Computed values

ordered CuIn0.5Ga0.5Te2 [No. 121], Ge_{Ga}, 1 of 4 replaced by HSE06 -> theoretical gap between filled and empty levels 0.000 eV
(11-20) SrAu3 surface [No. 166], slab thickness = 9.3 Å by vdW-DF3-opt1 -> density of states within about 0.2 eV of the Fermi level 0.285 states/eV per atom
HfNbS2Te2 [No. 10], 2D form, 2-layer-thick film by r2SCAN+D3(BJ) -> theoretical band gap 0.00 eV
Ca2TiO4 [No. 70], Va_{Ca}^0, 28-atom host supercell by r2SCAN -> mean outward shift of the defect site's first shell of neighbours 0.302 Å, largest shift of a host atom 0.723 Å
YPdAs2 [No. 12], H_{i}^0, 32-atom host supercell, chemical potentials taken from the elemental phases by PET-OMAD-S (machine-learned potential) -> defect formation energy 0.41 eV
CaNi5Al7 [No. 5], Ga_{Al} (next to 6 Al and 4 Ni), 1 of 14 replaced by r2SCAN+rVV10 -> density of states within about 0.4 eV of the Fermi level 0.448 states/eV per atom
(11-20) KTlCl2 surface [No. 160], slab thickness = 4.3 Å by HSE06 -> surface energy 0.13 J/m²
TaSiTe [No. 129], 2D form, 1-layer slab by HSE06+D3(BJ) -> theoretical band gap 0.00 eV
(100) CaInO2Cl surface [No. 12], slab thickness = 5.4 Å by HSE06 -> theoretical band gap 2.81 eV
ScNi2Au [No. 123], Va_{Sc}^0, 32-atom host supercell, chemical potentials taken from the elemental phases by r2SCAN -> defect formation energy 3.48 eV
(10-10) CaAu2AgAl2 surface [No. 164], slab thickness = 7.7 Å by PBEsol -> surface energy 1.35 J/m²
Pd2CuSn [No. 123], Bi_{Sn}, 1 of 8 replaced by r2SCAN+SOC -> density of states within about 0.4 eV of the Fermi level 0.419 states/eV per atom
BeCd4Se5 [No. 82], As_{Se} (next to 4 Cd), 1 of 15 replaced by DD-RSH-CAM -> theoretical widest gap near the Fermi level 1.197 eV, theoretical gap between filled and empty levels 0.542 eV, net spin moment of the cell 1 μB, largest spin moment on one atom 0.375 μB
GeBiTe3 [P-1] by r2SCAN+rVV10 -> density of states within about 0.4 eV of the Fermi level 0.454 states/eV per atom
B2 RuAl [No. 221], Nb_{Al}, 1 of 16 replaced by r2SCAN -> lattice constant a 2.995 Å, mean distance from the doped site to its 8 nearest neighbours 2.623 Å, change in volume per atom 1.260 %
ZrS2Br2 [No. 2], 2D form, 1-layer slab by HSE06+D3(BJ) -> theoretical band gap 2.54 eV
(10-10) Ba2Pt3Zn6 surface [No. 189], slab thickness = 13.5 Å by HISS -> work function 2.79 eV
scheelite-type SrMoO4, Rb_{Sr}, 1 of 4 replaced by HSE06 -> theoretical widest gap near the Fermi level 4.448 eV, theoretical gap between filled and empty levels 0.368 eV, net spin moment of the cell 1 μB, largest spin moment on one atom 0.217 μB
CdI2-type NiO2, Zn_{Ni}, Zn doping level: 5.56% by r2SCAN+rVV10 -> net spin moment of the cell 2 μB, largest spin moment on one atom 0.285 μB
(11-20) ordered Cd0.2Hg0.2Zn0.6Te surface [No. 160], slab thickness = 6.6 Å by HISS -> theoretical smallest direct gap 2.443 eV
Cu3Ni3Sb2 [Fmmm] by revTPSS -> density of states within about 0.4 eV of the Fermi level 0.603 states/eV per atom
FeAl5 [No. 51] by r2SCAN -> theoretical band gap 0.00 eV
AgBiF4 [No. 123] by HSE06 -> energy of formation -2.03 eV per atom
ScInS3 [Cc], P substituting for S (next to 2 In and 1 Sc), 1 in 18 by r2SCAN+D3(BJ)-ATM (remark: doubtful: it includes the strain energy of another functional's geometry) -> substitution energy 2.63 eV